SiMe3(OH) adsorbed on bare TiN(100), non-dissociative adsorption, θ = 0.86 nm⁻² | vdW-DF2 | length of the shortest adsorbate-to-surface O-Ti bond: 2.31 Å